[DFT (r2SCAN)] PtTe2, substitutional phosphorus on the tellurium site (PTe) in a sheet, 12.5% P (remark: doubtful): ionization energy = 4.72 eV